First-principles data

Task: estimate the DFT-PBE result for InNa7O4 (P2/m).
Answer: average distance from the Na site to its 2 nearest neighbors 2.215 Å